Calculated properties

Mo₄Ta₃Ti (No. 35), hafnium on the molybdenum site (Hf_{Mo}) (site 4 of 4), with 25% hafnium | WC | density of states within about 0.4 eV of the Fermi level 1.046 states/eV per atom
VMoB4 (Pmmm), W substituting for V, 1 in 4 | LDA | density of states within about 0.4 eV of the Fermi level 0.467 states/eV per atom